Calculated properties

We ran scalar-relativistic ωB97M-V on an isolated pair of neutral Cd and Hg atoms (lowest electronic state found, relative to the separate atoms) (remark: not checked against measurements) and found that its pair potential V(r) at r = 0.9 Å is 504.6 eV, its pair potential V(r) at r = 1 Å is 323.9 eV, its pair potential V(r) at r = 1.1 Å is 211.2 eV, its pair potential V(r) at r = 1.2 Å is 139.9 eV, its pair potential V(r) at r = 1.3 Å is 93.64 eV and its pair potential V(r) at r = 1.4 Å is 62.40 eV.
We ran scalar-relativistic MP2 on an isolated Cr⁰–Rb⁰ atom pair (lowest-lying state found, measured from the free-atom dissociation limit) (remark: not checked against measurements) and found that its pair potential V(r) at r = 0.35 Å is 4174.6 eV, its pair potential V(r) at r = 0.4 Å is 2852.0 eV, its pair potential V(r) at r = 0.45 Å is 2021.3 eV, its pair potential V(r) at r = 0.5 Å is 1483.6 eV, its pair potential V(r) at r = 0.6 Å is 851.9 eV and its pair potential V(r) at r = 0.7 Å is 510.9 eV.
When an isolated As⁰–In⁰ atom pair (lowest-lying state found, measured from the free-atom dissociation limit) is calculated with scalar-relativistic ωB97M-V (remark: not checked against measurements), the pair potential V(r) at r = 0.7 Å is 779.5 eV, the pair potential V(r) at r = 0.8 Å is 479.8 eV, the pair potential V(r) at r = 0.9 Å is 293.3 eV, the pair potential V(r) at r = 1 Å is 179.5 eV, the pair potential V(r) at r = 1.1 Å is 111.5 eV and the pair potential V(r) at r = 1.2 Å is 70.56 eV.
When an isolated Sc⁰–Tl⁰ atom pair (lowest-lying state found, measured from the free-atom dissociation limit) is calculated with scalar-relativistic r2SCAN (remark: not checked against measurements), the pair potential V(r) at r = 0.3 Å is 9612.2 eV, the pair potential V(r) at r = 0.35 Å is 6454.2 eV, the pair potential V(r) at r = 0.4 Å is 4440.0 eV, the pair potential V(r) at r = 0.45 Å is 3139.1 eV, the pair potential V(r) at r = 0.5 Å is 2286.0 eV and the pair potential V(r) at r = 0.6 Å is 1289.9 eV.
When an isolated system of two neutral oxygen atoms (lowest-lying state found, measured from the free-atom dissociation limit) is calculated with scalar-relativistic CCSD(T) (remark: not checked against measurements), the pair potential V(r) at r = 0.6 Å is 80.08 eV, the pair potential V(r) at r = 0.8 Å is 14.60 eV, the pair potential V(r) at r = 0.9 Å is 3.191 eV, the pair potential V(r) at r = 1 Å is -2.212 eV and the pair potential V(r) at r = 1.1 Å is -4.435 eV.
When an isolated pair of neutral Xe and Os atoms (lowest electronic state found, relative to the separate atoms) is calculated with scalar-relativistic PBE0 (remark: not checked against measurements; lacks spin-orbit coupling, which matters here), the pair potential V(r) at r = 2 Å is 4.820 eV, the pair potential V(r) at r = 2.2 Å is 2.065 eV, the pair potential V(r) at r = 2.4 Å is 1.126 eV, the pair potential V(r) at r = 2.6 Å is 0.533 eV, the pair potential V(r) at r = 2.8 Å is 0.276 eV and the pair potential V(r) at r = 3 Å is 0.159 eV.
We ran scalar-relativistic PBE0 on an isolated Ni⁰–Sn⁰ atom pair (lowest-lying state found, measured from the free-atom dissociation limit) (remark: not checked against measurements) and found that its pair potential V(r) at r = 1.3 Å is 38.34 eV, its pair potential V(r) at r = 1.4 Å is 23.89 eV, its pair potential V(r) at r = 1.5 Å is 14.55 eV, its pair potential V(r) at r = 1.6 Å is 8.286 eV, its pair potential V(r) at r = 1.8 Å is 1.728 eV and its pair potential V(r) at r = 2 Å is -0.847 eV.
When an isolated system of two neutral krypton atoms (lowest-lying state found, measured from the free-atom dissociation limit) is calculated with scalar-relativistic r2SCAN (remark: this method missed its lab check on noble gases' repulsion below 80 eV), the pair potential V(r) at r = 1.3 Å is 64.82 eV, the pair potential V(r) at r = 1.4 Å is 47.75 eV, the pair potential V(r) at r = 1.5 Å is 35.72 eV, the pair potential V(r) at r = 1.6 Å is 27.20 eV, the pair potential V(r) at r = 1.8 Å is 15.31 eV and the pair potential V(r) at r = 2 Å is 8.530 eV.
When an isolated Cu⁰–Se⁰ atom pair (lowest-lying state found, measured from the free-atom dissociation limit) is calculated with scalar-relativistic r2SCAN (remark: not checked against measurements), the pair potential V(r) at r = 2 Å is -2.806 eV.
We ran scalar-relativistic PBE0 on an isolated system of two neutral tin atoms (lowest-lying state found, measured from the free-atom dissociation limit) (remark: not checked against measurements) and found that its pair potential V(r) at r = 0.8 Å is 708.2 eV, its pair potential V(r) at r = 0.9 Å is 452.6 eV, its pair potential V(r) at r = 1 Å is 287.6 eV, its pair potential V(r) at r = 1.1 Å is 182.2 eV, its pair potential V(r) at r = 1.2 Å is 115.9 eV and its pair potential V(r) at r = 1.3 Å is 74.44 eV.
When an isolated Ga⁰–Nb⁰ atom pair (lowest-lying state found, measured from the free-atom dissociation limit) is calculated with scalar-relativistic PBE0 (remark: not checked against measurements), the pair potential V(r) at r = 0.7 Å is 594.6 eV, the pair potential V(r) at r = 0.8 Å is 352.2 eV, the pair potential V(r) at r = 0.9 Å is 219.7 eV, the pair potential V(r) at r = 1 Å is 140.8 eV, the pair potential V(r) at r = 1.1 Å is 91.23 eV and the pair potential V(r) at r = 1.2 Å is 59.34 eV.
We ran scalar-relativistic r2SCAN on an isolated pair of neutral Zn and Bi atoms (lowest electronic state found, relative to the separate atoms) (remark: not checked against measurements; lacks spin-orbit coupling, which matters here) and found that its pair potential V(r) at r = 1.1 Å is 131.7 eV, its pair potential V(r) at r = 1.2 Å is 83.64 eV, its pair potential V(r) at r = 1.3 Å is 53.61 eV, its pair potential V(r) at r = 1.4 Å is 34.66 eV, its pair potential V(r) at r = 1.5 Å is 22.50 eV and its pair potential V(r) at r = 1.6 Å is 14.59 eV.